We ran transition-state theory on rev-vdW-DF2//r2SCAN+rVV10 (no better than guessing on published processes) on the initial uptake of pentakis(dimethylamido)tantalum after the inhibitor acetylacetone (enol) (100 Pa; a layer with a one-molecule gap in each cell wherever it stays) on bare W(110) versus methylated amorphous SiO2 (a model of SiOCH), with 2.8 Si-CH3 and 1.4 OH per nm² (precursor at 10 Pa) (remark: this method missed its lab check on sticking probabilities; first steps on ideal surfaces, not a film's selectivity; one patch of a glass that a learned potential made; the limits are for a further step that takes 1 s or no time; the slab may have a lower form; this approach missed its lab check on selectivity; uptake on W(110) is rough) and found that its lower limit of log10 of the uptake rate on W(110) over that on SiOCH (350 °C) is -15.5 and its upper limit of log10 of the uptake rate on W(110) over that on SiOCH (350 °C) is -14.0.